First-principles data

DFT-r2SCAN predicts that Au3In2Ga2 [No. 12] has a 4s orbital population per Ga atom (occupied states) of 1.3, a band center ε_4s − E_F of occupied Ga states of -6.39 eV, a 4p orbital population per Ga atom (occupied states) of 2.1 and a band center ε_4p − E_F of occupied Ga states of -3.79 eV.
DFT-r2SCAN predicts that Ni2CuAgN [No. 123] has a 3d orbital population per Ni atom (occupied states) of 8.8, a band center ε_3d − E_F of occupied Ni states of -1.70 eV, a 3d orbital population per Cu atom (occupied states) of 9.6, a band center ε_3d − E_F of occupied Cu states of -3.18 eV, a 4d orbital population per Ag atom (occupied states) of 9.9 and a band center ε_4d − E_F of occupied Ag states of -4.98 eV.
r2SCAN+rVV10 predicts that KSb4F13 [No. 87] has a 2p orbital population per F atom (occupied states) of 5.6 and an occupied F 2p band centre relative to the VBM of -2.86 eV.
DFT-r2SCAN gives TiTa3Nb3 [No. 11] a 3d orbital population per Ti atom (occupied states) of 2.8, a band center ε_3d − E_F of occupied Ti states of -1.21 eV, a 5d orbital population per Ta atom (occupied states) of 4.0, a band center ε_5d − E_F of occupied Ta states of -1.70 eV, a 4d orbital population per Nb atom (occupied states) of 4.4 and a band center ε_4d − E_F of occupied Nb states of -1.61 eV.
r2SCAN+U gives Sr2CoPdO6 [P-1] a 3d orbital population per Co atom (occupied states) of 6.8, an occupied Co 3d band centre relative to the VBM of -4.29 eV, a 4d orbital population per Pd atom (occupied states) of 7.8, an occupied Pd 4d band centre relative to the VBM of -4.00 eV, a 2p orbital population per O atom (occupied states) of 5.0 and an occupied O 2p band centre relative to the VBM of -2.59 eV.
r2SCAN+U predicts that A-site-ordered BaNdMn2O6 has a 5p orbital population per Ba atom (occupied states) of 5.9, a band center ε_5p − E_F of occupied Ba states of -11.27 eV, a 5d orbital population per Nd atom (occupied states) of 1.1, a band center ε_5d − E_F of occupied Nd states of -3.65 eV, a 3d orbital population per Mn atom (occupied states) of 4.9 and a band center ε_3d − E_F of occupied Mn states of -4.38 eV.
r2SCAN+rVV10 gives Tl2AgSn3S8 [No. 160] a 6s orbital population per Tl atom (occupied states) of 1.9, a band center ε_6s − E_F of occupied Tl states of -4.73 eV, a 6p orbital population per Tl atom (occupied states) of 0.8, a 4d orbital population per Ag atom (occupied states) of 9.6, a band center ε_4d − E_F of occupied Ag states of -4.05 eV and a 5s orbital population per Sn atom (occupied states) of 1.2.
r2SCAN+U predicts that CuSeF6 [No. 2] has a 3d orbital population per Cu atom (occupied states) of 9.1, an occupied Cu 3d band centre relative to the VBM of -3.76 eV, a 4p orbital population per Se atom (occupied states) of 1.6, an occupied Se 4p band centre relative to the VBM of -7.04 eV, a 2p orbital population per F atom (occupied states) of 5.5 and an occupied F 2p band centre relative to the VBM of -3.88 eV.
DFT-r2SCAN gives La2InGa [Fm-3m] a 5d orbital population per La atom (occupied states) of 2.2, a band center ε_5d − E_F of occupied La states of -1.80 eV, a 4f orbital population per La atom (occupied states) of 0.1, a band center ε_4f − E_F of occupied La states of -0.99 eV, a 5s orbital population per In atom (occupied states) of 1.2 and a band center ε_5s − E_F of occupied In states of -5.37 eV.
r2SCAN+rVV10 gives TaMo3Se2S6 [Pmm2] a 5d orbital population per Ta atom (occupied states) of 3.9, a 4d orbital population per Mo atom (occupied states) of 5.2, a band center ε_4d − E_F of occupied Mo states of -2.98 eV, a 4p orbital population per Se atom (occupied states) of 4.1, a band center ε_4p − E_F of occupied Se states of -3.19 eV and a 3p orbital population per S atom (occupied states) of 4.3.
DFT-r2SCAN gives LaGa2Al4 [No. 65] a 4p orbital population per Ga atom (occupied states) of 2.2, a band center ε_4p − E_F of occupied Ga states of -3.36 eV, a 3p orbital population per Al atom (occupied states) of 2.0 and a band center ε_3p − E_F of occupied Al states of -4.28 eV.
r2SCAN+rVV10 predicts that CsNbS6 [No. 9] has a 5p orbital population per Cs atom (occupied states) of 6.0, an occupied Cs 5p band centre relative to the VBM of -7.94 eV, a 4d orbital population per Nb atom (occupied states) of 3.9, a 3p orbital population per S atom (occupied states) of 4.3 and an occupied S 3p band centre relative to the VBM of -3.29 eV.
r2SCAN+rVV10 gives Bi3Te2Se [No. 164] a 6s orbital population per Bi atom (occupied states) of 1.9, a band center ε_6s − E_F of occupied Bi states of -11.08 eV, a 6p orbital population per Bi atom (occupied states) of 2.7, a 5s orbital population per Te atom (occupied states) of 1.9, a band center ε_5s − E_F of occupied Te states of -11.38 eV and a 5p orbital population per Te atom (occupied states) of 4.3.
DFT-r2SCAN predicts that La4ZnIn [No. 12] has a 5d orbital population per La atom (occupied states) of 2.3, a band center ε_5d − E_F of occupied La states of -1.25 eV, a 4f orbital population per La atom (occupied states) of 0.1, a band center ε_4f − E_F of occupied La states of -0.79 eV, a 3d orbital population per Zn atom (occupied states) of 9.9 and a band center ε_3d − E_F of occupied Zn states of -7.18 eV.
DFT-r2SCAN predicts that LaRhAu2 [No. 15] has a 5d orbital population per La atom (occupied states) of 2.1, a band center ε_5d − E_F of occupied La states of -2.92 eV, a 4f orbital population per La atom (occupied states) of 0.2, a band center ε_4f − E_F of occupied La states of -2.19 eV, a 4d orbital population per Rh atom (occupied states) of 8.4 and a band center ε_4d − E_F of occupied Rh states of -2.06 eV.
DFT-r2SCAN predicts that Na4Np3PuS8 [No. 166] has a 6d orbital population per Np atom (occupied states) of 1.9, a 5f orbital population per Np atom (occupied states) of 4.2, an occupied Np 5f band centre relative to the VBM of -0.83 eV, a 6d orbital population per Pu atom (occupied states) of 2.0, a 5f orbital population per Pu atom (occupied states) of 5.3 and an occupied Pu 5f band centre relative to the VBM of -1.04 eV.
DFT-r2SCAN gives BaNi2Si [No. 59] a 5p orbital population per Ba atom (occupied states) of 6.0, a band center ε_5p − E_F of occupied Ba states of -14.04 eV, a 3d orbital population per Ni atom (occupied states) of 9.0, a band center ε_3d − E_F of occupied Ni states of -2.04 eV, a 3p orbital population per Si atom (occupied states) of 3.5 and a band center ε_3p − E_F of occupied Si states of -3.42 eV.
DFT-r2SCAN predicts that Cr3RuRh2 [No. 123] has a 3d orbital population per Cr atom (occupied states) of 4.9, a band center ε_3d − E_F of occupied Cr states of -1.99 eV, a 4d orbital population per Ru atom (occupied states) of 7.3, a band center ε_4d − E_F of occupied Ru states of -2.63 eV, a 4d orbital population per Rh atom (occupied states) of 8.3 and a band center ε_4d − E_F of occupied Rh states of -2.86 eV.
DFT-r2SCAN predicts that A15 V3Si has a 3d orbital population per V atom (occupied states) of 4.0, a band center ε_3d − E_F of occupied V states of -1.54 eV, a 3p orbital population per Si atom (occupied states) of 3.2 and a band center ε_3p − E_F of occupied Si states of -3.52 eV.
DFT-r2SCAN predicts that CaPd2Sb2 [P4/nmm] has a 4d orbital population per Pd atom (occupied states) of 9.4, a band center ε_4d − E_F of occupied Pd states of -3.39 eV, a 5s orbital population per Sb atom (occupied states) of 1.7, a band center ε_5s − E_F of occupied Sb states of -9.67 eV, a 5p orbital population per Sb atom (occupied states) of 3.7 and a band center ε_5p − E_F of occupied Sb states of -3.43 eV.
r2SCAN+rVV10 gives RbTlSe [No. 156] a 4p orbital population per Rb atom (occupied states) of 6.0, an occupied Rb 4p band centre relative to the VBM of -11.17 eV, a 6s orbital population per Tl atom (occupied states) of 1.8, an occupied Tl 6s band centre relative to the VBM of -4.84 eV, a 6p orbital population per Tl atom (occupied states) of 1.4 and a 4p orbital population per Se atom (occupied states) of 4.8.
DFT-r2SCAN gives B2 RhGa a 4d orbital population per Rh atom (occupied states) of 8.4, a band center ε_4d − E_F of occupied Rh states of -3.32 eV, a 4s orbital population per Ga atom (occupied states) of 1.0, a band center ε_4s − E_F of occupied Ga states of -8.35 eV, a 4p orbital population per Ga atom (occupied states) of 2.0 and a band center ε_4p − E_F of occupied Ga states of -5.02 eV.
r2SCAN+rVV10 gives Fr2CuCrS4 [No. 70] a 3d orbital population per Cu atom (occupied states) of 9.6, a band center ε_3d − E_F of occupied Cu states of -2.69 eV, a 3d orbital population per Cr atom (occupied states) of 4.9, a band center ε_3d − E_F of occupied Cr states of -3.04 eV, a 3p orbital population per S atom (occupied states) of 4.8 and a band center ε_3p − E_F of occupied S states of -2.92 eV.
r2SCAN+rVV10 predicts that BaAg2SiSe2S2 [No. 5] has a 4d orbital population per Ag atom (occupied states) of 9.9, an occupied Ag 4d band centre relative to the VBM of -4.03 eV, a 5p orbital population per Ba atom (occupied states) of 6.0, an occupied Ba 5p band centre relative to the VBM of -13.44 eV, a 3p orbital population per Si atom (occupied states) of 2.2 and a 4p orbital population per Se atom (occupied states) of 4.9.
DFT-r2SCAN gives Na2AcAlH8 [No. 10] a 1s orbital population per H atom (occupied states) of 1.2 and an occupied H 1s band centre relative to the VBM of -2.90 eV.
r2SCAN+U gives Rb2FeIF6 [I4/mmm] a 2p orbital population per F atom (occupied states) of 5.7 and an occupied F 2p band centre relative to the VBM of -3.51 eV.
DFT-r2SCAN predicts that Ba2Ag3AuIn4 [No. 115] has a 5s orbital population per In atom (occupied states) of 1.5, a band center ε_5s − E_F of occupied In states of -5.34 eV, a 5p orbital population per In atom (occupied states) of 2.5 and a band center ε_5p − E_F of occupied In states of -2.20 eV.
DFT-r2SCAN predicts that Y3Ga8 [No. 12] has a 4d orbital population per Y atom (occupied states) of 2.1, a band center ε_4d − E_F of occupied Y states of -2.36 eV, a 4s orbital population per Ga atom (occupied states) of 1.0, a band center ε_4s − E_F of occupied Ga states of -7.23 eV, a 4p orbital population per Ga atom (occupied states) of 2.2 and a band center ε_4p − E_F of occupied Ga states of -3.48 eV.
DFT-r2SCAN predicts that PdF3 [No. 150] has a 4d orbital population per Pd atom (occupied states) of 7.9, a band center ε_4d − E_F of occupied Pd states of -3.37 eV, a 2p orbital population per F atom (occupied states) of 5.5 and a band center ε_2p − E_F of occupied F states of -4.41 eV.
r2SCAN+rVV10 gives C2H16N4O18P2U2 [No. 2] a 2p orbital population per N atom (occupied states) of 2.9, an occupied N 2p band centre relative to the VBM of -6.76 eV, a 1s orbital population per H atom (occupied states) of 0.6, an occupied H 1s band centre relative to the VBM of -5.09 eV, a 6d orbital population per U atom (occupied states) of 1.7 and an occupied U 6d band centre relative to the VBM of -3.13 eV.
DFT-r2SCAN predicts that Hf6Ru5Ir [Immm] has a 5d orbital population per Hf atom (occupied states) of 2.9, a band center ε_5d − E_F of occupied Hf states of -3.45 eV, a 4d orbital population per Ru atom (occupied states) of 7.4, a band center ε_4d − E_F of occupied Ru states of -3.16 eV, a 5d orbital population per Ir atom (occupied states) of 7.9 and a band center ε_5d − E_F of occupied Ir states of -4.02 eV.
r2SCAN+U gives Ba3NpTi2O9 [No. 164] a 3d orbital population per Ti atom (occupied states) of 1.9, an occupied Ti 3d band centre relative to the VBM of -4.05 eV, a 2p orbital population per O atom (occupied states) of 5.0 and an occupied O 2p band centre relative to the VBM of -3.13 eV.